Calculated properties

We ran HSE06 on r2SCAN geometries on a Zn atom (bonded to 4 O; 3.74 Å from the defect) at interstitial H (charge -1; as a hydroxyl; nearest metals Ga at 2.3 Å, Zn at 2.4 Å, Zn at 2.7 Å, Ga at 2.8 Å and In at 2.9 Å) in low-density a-InGaZnO4 model with ρ = 5.53 g·cm⁻³ (remark: such values missed their lab check; a learned potential made the glass; metals trap two of the electrons, and in HSE06 such forms are almost never as stable as charge +1) and found that its ⁶⁷Zn NQCC (C_Q) is 24.2 MHz.